Calculated properties

When ordered Ba0.5Ca0.5Ga2O4 [Imm2, orthorhombic] (temperature: 300, carriers: electrons, doping: 19) is calculated with AMSET in r²SCAN with spin-orbit coupling, the μe (AMSET, 300 K) is 36 cm²/(V s), the AMSET thermopower at n = 10¹⁹ cm⁻³ and T = 300 K is -156 μV/K and the n-type PF_max at 300 K calculated with AMSET is 3.1 μW/(cm K²).